Computed values

crystal & symmetry & system & functional & result \\
\hline
MoC$_{0.733}$P$_{0.267}$ & No. 187 & random alloy & r²SCAN & V/N 11.4 Å³/atom \\
CeRh2P2 & P4/nmm & - & r²SCAN & net magnetic moment μ 0.00 μB/atom \\
Ca6In2O & Fm-3m & (111) surface, ending in Ca3In over O & r²SCAN & tensile surface stress τ averaged over in-plane directions 0.2 N/m \\
RuGa$_{3}$ & No. 136 & Ga-site vacancy, site 4c at 0 0.5 0, in the growth that favours it most & r²SCAN with HSE06 band edges & formation energy (charge -3, Fermi level at VBM) 3.87 eV \\